Calculated properties

Within PBEsol on r2SCAN+rVV10 geometries, a free-standing (111) slab of polar orthorhombic (Pca21) ZrO$_{2}$ with 6 cation layers (P along c, +P face capped with 1 OH⁻ and −P face with 1 H⁺, 2 Y substituting Zr plus 1 O vacancy per 46 Å² cell, dopants in the top cation layer of the −P face) (remark: the same calculation in r2SCAN+rVV10 missed its lab check; includes a lasting rearrangement of the host) is found to have an Y segregation energy relative to the slab centre (negative if favourable) of -0.598 eV per Y.